DFT results

With r2SCAN+rVV10, we obtain for IrPtBi4 (P2/m) an elastic constant (C44) of 14.8 GPa, an elastic constant (C55) of 29.4 GPa, an elastic constant (C66) of 28.4 GPa, an elastic constant (C15) of 0.0 GPa, an elastic constant (C25) of 12.1 GPa and an elastic constant (C35) of -11.5 GPa.